Crystal  Space group  Method  Cell volume per atom [Å³/atom]
SrCu2Ge2  I4/mmm  r2SCAN meta-GGA  18.4